Calculated properties

Compound, Space group, Case, Method, Result, measured
alpha-iron, -, -, AM05, net magnetization 2.2 μB per atom, saturation moment per atom = 2.22 μB (bulk)
hafnium ditelluride, P-3m1, "isolated sheet, 4 ML", LDA, N(E) within ~0.2 eV of EF 0.290 states/eV per atom, -